Simulation summary

Compound, Case, Theory, Remark, Result
"MeSO3H adsorbed on Si(100)-(2×1), with one OH and one H on each dimer, and every OH on the same side of the row", "coverage 0.85 per nm², reacted: split into CH4SO2 (unbound) and O (on Si), 1 S-O bond opened", ωB97M-V//r2SCAN+rVV10, not checked against measurements; other products may be lower, reactive adsorption energy relative to the gas-phase molecule (negative = exothermic) -2.73 eV
"alpha-cristobalite SiO2 (101) surface, single silanol coverage 4.9 /nm²", "reaction Mg-O-H* + Hf(NMe2)4 → Mg-O-Hf(NMe2)3* + HNMe2 (next cycle's ligand exchange; following O-H* + MgCp2 → O-Mg(C5H5)* + CpH and then O-Mg(C5H5)* + H2O → O-Mg(OH)* + CpH; the grafted Mg is bonded to two O and one OH of the surface), surface cell area 1.63 nm²", r2SCAN+rVV10, not checked against measurements; the reference surface relaxed to a lower form, "reaction energy with both reactants and products at infinite separation -1.06 eV; pre-desorption reaction energy, from separated reactants to adsorbed products -2.32 eV; desorption energy of the gas-phase product 1.26 eV"